Task: estimate the r2SCAN+rVV10 result for the reaction Zr-O + NH3 → Zr-NH2 + H-O of one molecule with one Zr-O bond in ZrSiO4 with an amorphous structure (at one 1.93 Å bond picked for a low transition state and for a low product, with the attacked Zr bonded to 7 O, and the leaving O to 2 Zr at an angle of 116° to the bond, at the transition state) (remark: a learned potential made the glass; other bonds change too; the attacked bond doesn't fully break).
Answer: Bader charge of the attacked Zr 2.64 e, Bader charge of the leaving O -1.24 e, Bader charge of the molecule's N -1.41 e and Bader charge of the transferred H 0.58 e